{"compound": "Nb3Se4", "space_group": "P63/m", "system": "Lu substituting for Nb, 1 in 12", "method": "optB86b-vdW", "remark": "doubtful: it includes the strain energy of another functional's geometry", "energy of substitution [eV]": -1.4}
{"compound": "CdNa2GeO4 (100)", "space_group": "I-4", "system": "12.8 Å thick", "method": "PBEsol", "specific surface energy [J/m²]": 0.9}
{"compound": "Cu2NiMo (110)", "space_group": "P4mm", "system": "7.3 Å thick", "method": "MS-PBEl", "remark": "doubtful: it includes the strain energy of another functional's geometry", "specific surface energy [J/m²]": 2.2}
{"compound": "Mg3CdHgSeTe4", "space_group": "P1", "method": "TASK", "conduction-band effective mass [m₀]": 0.30}
{"compound": "Al2Te2ClBr", "space_group": "Cm", "system": "neutral Cl vacancy, 36-atom cell", "method": "LDA", "total magnetic moment per cell [μ_B]": 1, "maximum spin magnetic moment on a single atom [μ_B]": 0.168}
{"compound": "Pt4Ca4Si3Ge", "space_group": "R3", "method": "PBEsol", "K0 [GPa]": 87}
{"compound": "SnMo2WS8", "space_group": "P-6m2", "system": "substitutional nitrogen impurity at the sulfur site (site 1 of 4), 1 in every 24 substituted", "method": "r²SCAN+D3(BJ)", "a [Å]": 3.261, "unit cell dimension c [Å]": 24.52, "average bond length at the dopant site (3 nearest neighbors) [Å]": 2.022, "relative change in volume per atom [%]": -0.841}
{"compound": "Sn2Pb3S2Se3 (11-20)", "space_group": "R3m", "system": "6.3 Å thick", "method": "PET-MAD-S 1.6 (machine-learned potential)", "remark": "doubtful: the cells may differ in a second way, such as a distortion that only some of them made, so their differences needn't come from the stated change", "specific surface energy [J/m²]": 0.5}
{"compound": "Nb8Ta3 (001)", "space_group": "C2/m", "system": "6.2 Å thick", "method": "PET-OMat-S (machine-learned potential)", "specific surface energy [J/m²]": 2.4}
{"compound": "CoTa2 (100)", "space_group": "I4/mcm", "system": "12.1 Å thick", "method": "MACE-MPA-0 (machine-learned potential)", "specific surface energy [J/m²]": 2.8}
{"compound": "Y3ZnGa3Ge2", "space_group": "P-62m", "system": "(10-10) surface, 18.3 Å film", "method": "vdW-DF2", "remark": "doubtful: it includes the strain energy of another functional's geometry", "specific surface energy [J/m²]": 0.7}
{"compound": "ordered Sn0.2Ge0.2Si0.6", "space_group": "C2/m", "method": "mBEEF", "DOS near EF (about ±0.4 eV) [states/eV per atom]": 0.037}
{"compound": "W2N3", "space_group": "P63/mmc", "method": "optB88-vdW", "DOS near EF (about ±0.4 eV) [states/eV per atom]": 0.404}
{"compound": "InCo2Y", "space_group": "Pmma", "system": "substitutional cadmium impurity at the indium site, 1 in every 8 substituted", "method": "vdW-DF2", "DOS near EF (about ±0.4 eV) [states/eV per atom]": 1.212, "degree of spin polarisation around EF [%]": -47.81, "total magnetic moment per cell [μ_B]": 18.63, "maximum spin magnetic moment on a single atom [μ_B]": 1.411}
{"compound": "Ca2SnO4", "space_group": "Pbam", "system": "Gd substituting for Ca, 1 in 8", "method": "r²SCAN", "remark": "doubtful: it includes the strain energy of another functional's geometry", "energy of substitution [eV]": 0.3}
{"compound": "Mo6Nb (10-10)", "space_group": "R-3", "system": "10.2 Å thick", "method": "HSE06", "DOS near EF (about ±0.2 eV) [states/eV per atom]": 0.579}
{"compound": "FeCrSi (110)", "space_group": "F-43m", "system": "5.6 Å thick", "method": "PBEsol", "specific surface energy [J/m²]": 3.0}
{"compound": "Be2GeSiP4", "space_group": "I-4", "method": "SCAN", "enthalpy of formation [eV atom⁻¹]": -0.4}
{"compound": "Cs2Rb2TeSSe4", "space_group": "Cm", "method": "HSE06", "V/N [Å^3/atom]": 38}
{"compound": "Zn2BeTe3 (100)", "space_group": "Imm2", "system": "10.4 Å thick", "method": "HSE06", "ionization energy [eV]": 5.7}
{"compound": "NiScF5", "space_group": "C2/c", "system": "neutral fluorine self-interstitial, 28-atom host supercell, chemical potentials taken from the elemental phases", "method": "PBEsol", "remark": "not the ground state", "formation enthalpy [eV]": -1.0}
{"compound": "Ga7InTe2Se6", "space_group": "P1", "system": "substitutional antimony impurity at the tellurium site (next to 1 Ga and 2 In), 1 in every 4 substituted", "method": "HSE06+D3(BJ)", "theoretical max. energy gap near EF [eV]": 0.465, "theoretical electronic gap between occupied and empty levels [eV]": 0.000}
{"compound": "Sc3BC3", "space_group": "P4/mmm", "system": "(110) surface, 4.7 Å film", "method": "LDA", "DOS near EF (about ±0.2 eV) [states/eV per atom]": 0.135}
{"compound": "Al3Ga2Zn2", "space_group": "C2/m", "method": "MACE-MPA-0 (machine-learned potential)", "remark": "without LO-TO splitting", "highest optical phonon frequency at Γ [cm-1]": 226}
{"compound": "ZnLiNaSe2 (010)", "space_group": "C2/m", "system": "6.1 Å thick", "method": "AM05", "remark": "doubtful: it includes the strain energy of another functional's geometry", "specific surface energy [J/m²]": 0.5}
{"compound": "SnPdTi6", "space_group": "Pm-3", "system": "substitutional zirconium impurity at the titanium site, 1 in every 24 substituted", "method": "SG4", "remark": "doubtful: it includes the strain energy of another functional's geometry", "energy of substitution [eV]": 0.2}
{"compound": "HgCu2GeS2Se2 (110)", "space_group": "Fmm2", "system": "5.6 Å thick", "method": "r²SCAN", "mean NN distance [Å]": 2.246, "extent of the slab's atomic coordinates along the surface normal [Å]": 6.714, "closest atom–atom distance [Å]": 2.106}
{"compound": "Au6Sn2Bi", "space_group": "C2/c", "system": "(001) surface, 3.5 Å film", "method": "r²SCAN", "theoretical energy gap [eV]": 0.0}
{"compound": "Al2BP2As", "space_group": "I-4m2", "system": "(100) surface, 3.6 Å film", "method": "HSE06", "theoretical minimum direct energy gap [eV]": 2.462}
{"compound": "InSc8S4", "space_group": "I4/m", "method": "PBEsol", "enthalpy of formation [eV atom⁻¹]": -1.3}
{"compound": "hexagonal close-packed Ru", "method": "r²SCAN+SOC", "DOS near EF (about ±0.4 eV) [states/eV per atom]": 0.789}
{"compound": "AlV6Ge", "space_group": "Pm-3", "system": "substitutional arsenic impurity at the germanium site, 1 in every 4 substituted", "method": "BEEF-vdW", "remark": "doubtful: it includes the strain energy of another functional's geometry", "energy of substitution [eV]": -0.4}